Q: What does DFT-PBEsol give for a nanosheet of V$_{2}$MoReS$_{8}$?
A: The N(E) within ~0.2 eV of E$_{F}$ is 0.367 states/eV per atom.

Q: What does DFT (LDA) give for hexagonal KSrCO$_{3}$F (P$\bar{6}$m2, no. 187) (+3% axial strain in the [0001] direction)?
A: The strain energy E$_{s}$ is 5.115 meV/atom and the stress along the uniaxial loading direction (positive for tension) is 3.486 GPa.

Task: estimate the GW (G₀W₀@PBE) result for rhombohedral Li$_{2}$BiNbO$_{6}$ (R$\bar{3}$, no. 148).
Answer: theoretical band-gap energy 2.23 eV

Task: estimate the PET-OMAD-S+D3(BJ) (machine-learned potential) result for monoclinic yttrium scandate (YScO$_{3}$) (P2/m, no. 10) (-1% isotropic strain within the (001) plane).
Answer: strain energy E$_{s}$ 1.063 meV/atom and mean in-plane stress σ$_{∥}$ (positive = tensile) -1.437 GPa

Task: estimate the PBEsol+D3(BJ) result for trigonal MgAl$_{2}$SiO$_{6}$ (P$\bar{3}$m1, no. 164) (-1.5% isotropic strain within the (0001) plane).
Answer: harmonic mean of the directional hole effective masses 1.233 m_e, strain energy E$_{s}$ 6.080 meV/atom and mean in-plane stress σ$_{∥}$ (positive = tensile) -6.790 GPa

Task: estimate the DFT-PBEsol result for monoclinic P$_{3}$Sb (Pm, no. 6).
Answer: avg. NN distance at the P site (6 neighbors) 2.755 Å

Task: estimate the AM05 result for cubic spinel germanium nitride (-1.5% isotropic strain within the (001) plane).
Answer: theoretical E$_{g}$^dir 1.970 eV

Q: What does CHGNet 0.3.0 (machine-learned potential) give for La2FeAlO6 (R-3) (-1.5% biaxial strain in the (0001) plane) (remark: not the ground state)?
A: The strain energy E$_{s}$ is 5.204 meV/atom and the mean in-plane stress σ$_{∥}$ (positive = tensile) is -4.600 GPa.